polar orthorhombic hafnium dioxide (Pca2$_1$), Y$_{Hf}$–Y$_{Hf}$ complex, charge -1, spin 1/2, about C1 symmetry, nucleus: Hf with 7 O at 2.05 to 2.21 Å, 2.15 Å from the atom with the most spin
functional: DD-PBE0 on HSE06 geometries
remark: this charge is never the stable one; the electron may be partly the host's own
Voronoi spin population of the atom: -0.017 electrons